Crystal & Space group & Case & Functional & HSE06 conductivity effective mass of electrons [m_e] \\
\hline
alpha-Ga2O3 & R-3c & carriers: electrons & a thermal average over PBEsol's bands (fitted to HSE06's) & 0.266 \\